CdCsP [I4₁/acd] | r2SCAN+rVV10 | V/N: 33.8 A^3/atom